DFT results

r²SCAN+rVV10 gives Sn2LiCs in R-3m, no. 166 a total magnetic moment per atom of 0.00 μB per atom.

DFT-r2SCAN gives AgPd2Hf in I4/mmm, no. 139 a total magnetic moment per atom of 0.00 μB per atom.

r²SCAN+rVV10 gives Rb5Hf24Cl29 in C2/m a total magnetic moment per atom of 0.00 μB per atom.

r²SCAN+rVV10 predicts that CsAgTeSe2 in C2/m has a total magnetic moment per atom of 0.00 μB per atom.

DFT-r2SCAN predicts that Pt3RhSb4 in P-3m1, no. 164 has a total magnetic moment per atom of 0.00 μB per atom.

DFT-HSE06 predicts that RbSnBr2Cl in Pnma has a total magnetic moment per atom of 0.00 μB per atom.

DFT-r2SCAN gives Zr5Sc5N4 in P-3m1, no. 164 a total magnetic moment per atom of 0.00 μB per atom.

r²SCAN+U gives FeZn2Li3O6 in C2/m, no. 12 a total magnetic moment per atom of 0.00 μB per atom.

DFT-r2SCAN predicts that TcZr3Ba24O31F in P4mm, no. 99 has a total magnetic moment per atom of 0.03 μB per atom.

DFT-r2SCAN gives Cu2SiO3 in Immm a total magnetic moment per atom of 0.00 μB per atom.

r²SCAN+rVV10 gives FeW4N70Br in P1, no. 1 a total magnetic moment per atom of 0.00 μB per atom.

DFT-HSE06 gives Mg3As2O8 in P4332, no. 212 a total magnetic moment per atom of 0.00 μB per atom.

r²SCAN+rVV10 predicts that GaCdLiS3 in Pnnm, no. 58 has a total magnetic moment per atom of 0.00 μB per atom.

DFT-HSE06 predicts that Mn13Pb7Sr6O39 in P1, no. 1 (remark: the magnetic order is undecided) has a total magnetic moment per atom of 0.05 μB per atom.

r²SCAN+rVV10 gives ZrSiTe in P4/nmm, no. 129 a total magnetic moment per atom of 0.00 μB per atom.

DFT-r2SCAN predicts that Mn2Hf in P63/mmc, no. 194 has a total magnetic moment per atom of 0.00 μB per atom.

DFT-r2SCAN predicts that Hg2Pd5Mn in C2/m, no. 12 has a total magnetic moment per atom of 0.58 μB per atom.

DFT-r2SCAN predicts that Hf2BP in P63/mmc, no. 194 has a total magnetic moment per atom of 0.00 μB per atom.

HSEsol gives Sc2Mg3GeS4 in Cm, no. 8 a total magnetic moment per atom of 0.00 μB per atom.

DFT-PBEsol predicts that Hf3MnCu3Be2 in P-62m has a total magnetic moment per atom of 0.00 μB per atom.

DFT-HSE06 gives KSbS2 in R-3, no. 148 a total magnetic moment per atom of 0.00 μB per atom.

r²SCAN+rVV10 gives Ge2TaNb3Te8 in P1 a total magnetic moment per atom of 0.00 μB per atom.

r²SCAN+rVV10 gives HfCr2O8 in P-3m1, no. 164 a total magnetic moment per atom of 0.00 μB per atom.

DFT-r2SCAN predicts that KPt2Sn in P63/mmc has a total magnetic moment per atom of 0.00 μB per atom.